DFT results

Formula, Symmetry, Case, Theory, Remark, Result
Sc3Cu, Pnma, "(010) surface, 4.3 Å film", r2SCAN meta-GGA, -, average distance from each atom to its closest neighbor 2.549 Å; geometric slab thickness excluding atomic radii 3.189 Å; shortest interatomic distance 2.527 Å
RuY2Ca, -, "(110) slab, thickness: approx. 10 Å, indexing: ordered cell, substitution: Sr for outermost Ca", DFT (PBEsol), -, average distance from each atom to its closest neighbor 3.014 Å; thickness t measured between outermost atomic centres 8.666 Å; substituent–host NN distance in the slab 3.785 Å
PdCu4Zn5, -, "(110) film, about 8 Å thick, with Cd for the outermost Zn", DFT (PBEsol), -, average distance from each atom to its closest neighbor 2.532 Å; thickness t measured between outermost atomic centres 7.486 Å; substituent–host NN distance in the slab 2.663 Å
AuSc4Se3, #13, "(1 1 0) surface, t_film = 9.8 Å", r2SCAN meta-GGA, -, average distance from each atom to its closest neighbor 2.630 Å; geometric slab thickness excluding atomic radii 9.048 Å; shortest interatomic distance 2.533 Å
AlPtLi2, #216, "(1 1 0) surface, t_film = 12.7 Å", r2SCAN meta-GGA, -, average distance from each atom to its closest neighbor 2.539 Å; geometric slab thickness excluding atomic radii 11.12 Å; shortest interatomic distance 2.440 Å
Pd3Pt3Mo, -, "(0001) slab, thickness: approx. 9 Å, indexing: ordered cell, substitution: Ni for outermost Pd", DFT (PBEsol), -, average distance from each atom to its closest neighbor 2.609 Å; thickness t measured between outermost atomic centres 6.681 Å; substituent–host NN distance in the slab 2.569 Å
GaBaSbF, #129, "(1 0 0) surface, t_film = 9.6 Å", r2SCAN meta-GGA, -, average distance from each atom to its closest neighbor 2.637 Å; geometric slab thickness excluding atomic radii 7.497 Å; shortest interatomic distance 2.547 Å
Pd2PtZr, #63, "(0 0 1) surface, t_film = 9.2 Å", r2SCAN meta-GGA, -, average distance from each atom to its closest neighbor 2.730 Å; geometric slab thickness excluding atomic radii 6.981 Å; shortest interatomic distance 2.695 Å
Ga2TiZr2, #127, "(1 0 0) surface, t_film = 7.0 Å", r2SCAN meta-GGA, -, average distance from each atom to its closest neighbor 2.686 Å; geometric slab thickness excluding atomic radii 5.600 Å; shortest interatomic distance 2.581 Å
RbCl2F, #123, "(1 1 0) surface, t_film = 8.4 Å", HSE06 hybrid DFT, -, average distance from each atom to its closest neighbor 2.335 Å; geometric slab thickness excluding atomic radii 5.896 Å; shortest interatomic distance 2.028 Å
HgP2, #96, "(0 0 1) surface, t_film = 19.6 Å", HSE06 hybrid DFT, -, average distance from each atom to its closest neighbor 2.283 Å; geometric slab thickness excluding atomic radii 17.53 Å; shortest interatomic distance 2.172 Å
Al3Au2NiZrSc2, -, "(010) slab, thickness ≈ 12 Å, indexed as {10-10} in the underlying hexagonal cell, Hg substituted for the outermost Au", DFT (PBEsol), -, average distance from each atom to its closest neighbor 2.629 Å; thickness t measured between outermost atomic centres 10.98 Å; substituent–host NN distance in the slab 2.837 Å
Y3Mg2Ca, #123, "(1 1 0) surface, t_film = 7.9 Å", r2SCAN meta-GGA, -, average distance from each atom to its closest neighbor 3.293 Å; geometric slab thickness excluding atomic radii 5.502 Å; shortest interatomic distance 3.130 Å
GaV5Ge2, #140, "(1 0 1) surface, t_film = 6.4 Å", r2SCAN meta-GGA, -, average distance from each atom to its closest neighbor 2.487 Å; geometric slab thickness excluding atomic radii 5.045 Å; shortest interatomic distance 2.416 Å
Y3NdS6, #11, "(0 1 0) surface, t_film = 5.9 Å", DFT (PBEsol), -, average distance from each atom to its closest neighbor 2.613 Å; geometric slab thickness excluding atomic radii 6.296 Å; shortest interatomic distance 2.501 Å
WTi, #67, "(1 1 0) surface, t_film = 5.1 Å", r2SCAN meta-GGA, -, average distance from each atom to its closest neighbor 2.585 Å; geometric slab thickness excluding atomic radii 3.756 Å; shortest interatomic distance 2.483 Å
Mn3LaGe2, #194, "(10-10) surface, t_film = 7.0 Å", DFT (PBEsol), doubtful, average distance from each atom to its closest neighbor 2.441 Å; geometric slab thickness excluding atomic radii 6.031 Å; shortest interatomic distance 2.251 Å
Rh2IrTi3, #123, "(1 1 0) surface, t_film = 8.2 Å", r2SCAN meta-GGA, -, average distance from each atom to its closest neighbor 2.585 Å; geometric slab thickness excluding atomic radii 6.699 Å; shortest interatomic distance 2.525 Å
PdPt2Ca4, #166, "(0001) surface, t_film = 7.9 Å", r2SCAN meta-GGA, -, average distance from each atom to its closest neighbor 2.975 Å; geometric slab thickness excluding atomic radii 6.045 Å; shortest interatomic distance 2.944 Å
CdNa2SiSe4, #82, "(1 0 0) surface, t_film = 10.0 Å", DFT (PBEsol), -, average distance from each atom to its closest neighbor 2.465 Å; geometric slab thickness excluding atomic radii 9.717 Å; shortest interatomic distance 2.221 Å
CrGe, #191, "(10-10) surface, t_film = 18.6 Å", r2SCAN meta-GGA, -, average distance from each atom to its closest neighbor 2.439 Å; geometric slab thickness excluding atomic radii 17.34 Å; shortest interatomic distance 2.295 Å
AgTi3, #129, "(1 0 0) surface, t_film = 7.2 Å", r2SCAN meta-GGA, -, average distance from each atom to its closest neighbor 2.779 Å; geometric slab thickness excluding atomic radii 5.648 Å; shortest interatomic distance 2.649 Å
Zr2BN, #63, "(0 0 1) surface, t_film = 4.8 Å", r2SCAN meta-GGA, -, average distance from each atom to its closest neighbor 2.070 Å; geometric slab thickness excluding atomic radii 3.456 Å; shortest interatomic distance 1.749 Å
Sn2AuNi2, #156, "(11-20) surface, t_film = 8.5 Å", r2SCAN meta-GGA, -, average distance from each atom to its closest neighbor 2.556 Å; geometric slab thickness excluding atomic radii 6.774 Å; shortest interatomic distance 2.466 Å